[GGA-PBEsol] ZnHgS2 [Pmc2_1, orthorhombic] (remark: doubtful): mean high-frequency relative permittivity = 8.069, lattice thermal conductivity at 300 K, averaged over x, y and z = 2.777 W/mK, average lattice thermal conductivity of the isotopically pure crystal at 300 K = 2.820 W/mK, zero-frequency electronic refractive index (directional average) = 2.841